Within transition-state theory on PBEsol with r2SCAN+rVV10's prefactor, a single Mo adatom on Ta(110) with Ir in a quarter of its top layer (remark: not checked against measurements; the added element's arrangement is assumed; the prefactor is assumed, and may be tenfold off) is found to have an atomic exchange rate per path, adatom with surface atom, at 25 °C of 1.7e-10 s⁻¹.

the gas-phase reaction Mo(CO)5 + HOSiH2OSiH2OH → MoH(OSiH2OSiH2OH)(CO)5 (second reactant: a molecular model of a pair of neighbouring silanols; surface modeled: silica) was studied in PW6B95-D3(BJ)//ωB97X-D3(BJ) (remark: not checked against measurements; the path may end in a higher isomer of the product), where its ΔH_rxn at 298 K equals -6.9 kJ mol⁻¹.